We ran r2SCAN on In2Ni3Ge [P6/mmm, no. 191] (-1.6% equibiaxial strain in (11-20)) (remark: without LO-TO splitting) and found that its maximum zone-center phonon frequency (no LO-TO splitting) is 310 1/cm.
When GaRuY [P-62m, no. 189] is calculated with PET-OMat-S (machine-learned potential) (remark: without LO-TO splitting), the maximum zone-center phonon frequency (no LO-TO splitting) is 250 1/cm.
We ran CHGNet 0.3.0 (machine-learned potential) on Al4AsS3 [I4/mmm, no. 139] (remark: without LO-TO splitting) and found that its maximum zone-center phonon frequency (no LO-TO splitting) is 275 1/cm.
When Pt2PdSb2 [R-3m, no. 166] is calculated with r2SCAN (remark: without LO-TO splitting), the maximum zone-center phonon frequency (no LO-TO splitting) is 179 1/cm.
We ran r2SCAN on Al8As5Sb3 [R3m, no. 160] (remark: without LO-TO splitting) and found that its maximum zone-center phonon frequency (no LO-TO splitting) is 380 1/cm.
We ran MACE-MPA-0 (machine-learned potential) on CuAu2Ni [Pmmm, no. 47] (remark: without LO-TO splitting) and found that its maximum zone-center phonon frequency (no LO-TO splitting) is 191 1/cm.
When Mg3N2 [R-3c, no. 167] is calculated with PBEsol (remark: without LO-TO splitting), the maximum zone-center phonon frequency (no LO-TO splitting) is 549 1/cm.
We ran HSE06 on AuKS3 [C2/c, no. 15] (remark: without LO-TO splitting) and found that its maximum zone-center phonon frequency (no LO-TO splitting) is 470 1/cm.